{"compound": "Heusler Ru2TaAl", "method": "DFT-PBE", "mass per unit volume [g/cm³]": 11.52, "E_compound − E_competing phases [meV atom⁻¹]": -253, "cohesive energy (E_coh) [eV/atom]": 7.00, "DOS(E_F) [per eV per atom]": 0.03}